Computed values

Within PET-MAD-S 1.6 (machine-learned potential), Pb2SnTiS6 in Fm-3m (remark: doubtful: it includes the strain energy of another functional's geometry) is found to have a ΔE (vs. Pmm2 phase) of 181.8 meV atom⁻¹.
Cs4BaBr6 in R-3c (+1.2% uniaxial strain along [11-20]) was studied in r²SCAN, where its me* equals 0.40 mₑ.
Within PBEsol, LaPbAlTiO6 in F-43m (+2% uniaxial strain along [001]) is found to have an energy relative to the unstrained structure of 3.060 meV atom⁻¹ and a uniaxial stress (tension positive) of 4.369 GPa.
PbTe in P63/mmc was studied in PBEsol (remark: doubtful: it includes the strain energy of another functional's geometry), where its ΔHf equals -0.32 eV/atom. In the lab, PbTe (cubic, Fm-3m) shows a formation enthalpy of -68.6 kJ/mol, or -0.355 eV/atom (298 K).
InGa2AlS6 in R3 was studied in PBEsol, where its ΔHf equals -0.76 eV/atom.
ordered Si0.5Ge2.5Sb4 in Pm was studied in PBEsol, where its ΔHf equals 0.27 eV/atom.
ZrSnS3Se in P3m1 was studied in PET-OMat-S+D3(BJ) (machine-learned potential), where its volume equals 23.1 Å³/atom.
Within PET-OMAD-S (machine-learned potential), ordered In0.75Al0.25P in R3m is found to have a ΔHf of -0.28 eV/atom.
Within PBEsol, InYAl2N4 in P-42m is found to have a me* of 0.21 mₑ.
Within SevenNet-0 (machine-learned potential), AlTaS4 in I41md is found to have a lowest ω_opt(Γ) (< 0 if imaginary) of -89.56 1/cm.
Within PBE, LiScCoH5 in P4/nmm (+3% biaxial strain in the (001) plane, other dimensions held) is found to have a lowest ω_opt(Γ) (< 0 if imaginary) of 66.49 1/cm.
Within r²SCAN, Rb4MnNi2O6 in C2/m is found to have a largest on-site spin moment of 3.590 μ_B.